Crystal  Symmetry  Case  Method  Result
2H-WSe2  -  P-Re pair (P_Se–Re_W), 2H polytype, at the measured lattice, charge 0, Cs symmetry, local vibrational mode: the 2nd highest of 3  DFT-r2SCAN  harm. freq. 342 cm⁻¹
Os  #194  fully relaxed (0001)[1-100] shear deformation  DFT-r2SCAN  elastic strain energy per atom at a shear strain of 1.4% 2.4 meV per atom; elastic strain energy per atom at a shear strain of 3.5% 14.7 meV per atom; elastic strain energy per atom at a shear strain of 7% 57.1 meV per atom; elastic strain energy per atom at a shear strain of 10.5% 121.8 meV per atom; elastic strain energy per atom at a shear strain of 12.2% 159.0 meV per atom; elastic strain energy per atom at a shear strain of 14% 196.4 meV per atom